First-principles data

r2SCAN gives Sc2WO6 in P42/mnm a pressure coefficient of the band gap dE_g/dP of 13.8 meV/GPa, a computed dE_g/d ln V of -2.76 eV, a computed hydrostatic deformation potential of the lowest direct gap (dE/d ln V) of -3.07 eV and a K of 200 GPa.